Simulation summary

According to r2SCAN+rVV10//rev-vdW-DF2, the reaction of adsorbed cyclo[C(CHCH<sub>3</sub>)CHCHCHCHCH] with adsorbed O to adsorbed cyclo[C(CHCH<sub>2</sub>)CHCHCHCHCH] and OH on Ru(10-11) (remark: the same calculation in rev-vdW-DF2 missed its lab check) has an activation barrier from the separately adsorbed reactants of 1.30 eV.